DFT results

According to RPBE, Cs2V2I3Br3 [No. 164] ((2+2) SL) (remark: not the ground state) has an electron effective mass of 1.56 electron masses.

According to r²SCAN, marcasite-type osmium diphosphide has an electron effective mass of 0.71 electron masses.

At the GGA-PBEsol level, CsCl-type cesium iodide shows an electron effective mass of 0.27 electron masses. In the lab, it shows an electron mass of 0.96 m_e (CsCl type, polaron mass).

At the PBEsol+D3(BJ) level, InGaPAs [Pmm2] (1 + 1 superlattice) shows an electron effective mass of 0.04 electron masses.

According to GGA-PBEsol, Zr2GeSiO8 [No. 6] has an electron effective mass of 0.52 electron masses.

At the GGA-PBEsol level, ScInN2 [No. 156] ((1+1) SL) shows an electron effective mass of 0.20 electron masses.

At the GLLB-SC level, PdBrCl [No. 9] ((1+1) SL) shows an electron effective mass of 0.72 electron masses.

According to PW91, Zn2GeSe2S2 [No. 42] ((1+1) SL) (remark: doubtful) has an electron effective mass of 0.46 electron masses.

At the GGA-PBEsol level, CdHgS2 [No. 29] ((2+2) SL) shows an electron effective mass of 0.04 electron masses.

At the GGA-PBEsol level, wurtzite GaN [P63mc] shows an electron effective mass of 0.15 electron masses. Experiment gives it an electron mass of 0.2 m_e.

At the LAK level, CsKSn2P2 [P3m1] (1 + 1 superlattice) shows an electron effective mass of 0.17 electron masses.

According to GGA-PBEsol, ZrSnGeSiO8 [No. 6] ((1+1) SL) has an electron effective mass of 0.36 electron masses.

According to GGA-PBE, tetragonal barium titanate [No. 99] has an electron effective mass of 0.65 electron masses. Experimentally, BaTiO3 (P4mm) has an electron mass of 6.5 m_e.

According to LDA, SnGe3S2Te2 [Pm] (remark: doubtful) has an electron effective mass of 0.17 electron masses.

At the rev-vdW-DF2 level, Sn4SSeTe2 [Pm] shows an electron effective mass of 0.21 electron masses.

According to r²SCAN, NaAgCl2 [P4/nmm] (4 + 4 superlattice) has an electron effective mass of 0.49 electron masses.

According to LAK, BaSrZrTiO6 [No. 6] ((1+1) SL) has an electron effective mass of 2.36 electron masses.

At the r²SCAN level, HgPbMg2Se4 [No. 156] ((3+3) SL) shows an electron effective mass of 0.19 electron masses.

According to revPBE, anti-Ruddlesden–Popper Ca4As2O has an electron effective mass of 0.27 electron masses.

At the GGA-PBE level, YLuO3 [No. 164] ((4+4) SL) (remark: doubtful) shows an electron effective mass of 1.01 electron masses.

At the r²SCAN level, Rb2Li2SeS [No. 25] ((3+3) SL) shows an electron effective mass of 0.32 electron masses.

According to GGA-PBE, Cd3ZnS2Se2 [Pm] has an electron effective mass of 0.10 electron masses.

According to GGA-PBE, YGaSc4N6 [P2/c] (2 + 2 superlattice) has an electron effective mass of 0.31 electron masses.

At the GLLB-SC level, CuAu-ordered Ga2PAs [P-4m2] (remark: doubtful) shows an electron effective mass of 0.10 electron masses.

According to r²SCAN, SnGeSi2O8 [No. 6] ((1+1) SL) has an electron effective mass of 0.36 electron masses.

According to GGA-PBE, Pb3CdS4 [No. 166] has an electron effective mass of 0.17 electron masses.

At the vdW-DF-cx level, MoWS2Se2 [P-6m2] (1 + 1 superlattice) shows an electron effective mass of 0.63 electron masses.

At the GGA-PBEsol level, LiAsSe2 [No. 8] shows an electron effective mass of 0.09 electron masses.

According to r²SCAN, thallium lead iodide (TlPbI3) [No. 63] has an electron effective mass of 0.37 electron masses.

At the r²SCAN level, La2ScAlO6 [P4/mmm] (1 + 1 superlattice) shows an electron effective mass of 0.62 electron masses.

At the LDA level, indium(I) bromide (InBr) [No. 63] shows an electron effective mass of 0.19 electron masses.

At the GGA-PBEsol level, Sr2ZrTiO6 [No. 123] ((1+1) SL) (remark: doubtful) shows an electron effective mass of 0.66 electron masses.